Formula & Symmetry & System & Method & Remark & Result & expt. \\
\hline
NaCl-type GaTe & - & +1.5% [001] uniaxial strain, lateral dimensions fixed & vdW-DF-cx & - & computed band gap 0.0 eV & unstrained GaTe (C2/m): band gap = 1.69 eV (298 K) \\
AgIn6Bi & P4/mmm & - & MACE-MPA-0 (machine-learned potential) & doubtful: it relaxed to a cell whose proportions differ from the given one's by over 8% & elastic constant C44 5.36 GPa; Poisson's ratio (Hill average) 0.448 & - \\
RhPd2Pt2 & C2/m & - & MACE-MPA-0 (machine-learned potential) & - & volume 15 Å³ per atom & - \\
Ta2InSe2S2 & Cm & - & r²SCAN & - & density 7.077 g/cm³; mean distance to the nearest neighbour 2.586 Å; lattice constant a 6.820 Å; lattice constant b 16.24 Å; lattice constant c 6.833 Å; β of the conventional cell 119.9 ° & - \\